{"formula": "gas-phase formation of VHCl3 and SiHCl3 from VCl4 and SiH2Cl2 via ligand exchange", "xc": "ωB97M-V//ωB97X-D3(BJ)", "quantum tunnelling correction factor at 100 °C from the Eckart model for the highest transition state": 1, "quantum tunnelling correction factor at 200 °C from the Eckart model for the highest transition state": 1, "quantum tunnelling correction factor at 300 °C from the Eckart model for the highest transition state": 1, "quantum tunnelling correction factor at 400 °C from the Eckart model for the highest transition state": 1}